First-principles data

## ZrO2 on SiO2 (both amorphous), Zr atom (bonded to 6 O at 1.95 to 2.21 Å; 0.1 Å into the amorphous ZrO2 from the interface) in a stack
HSE06 ΔSCF results
remark: atoms' shifts narrowly missed their lab check; one small model of the interface
Zr 3d binding energy shift relative to the average inside the amorphous ZrO2: 0.08 eV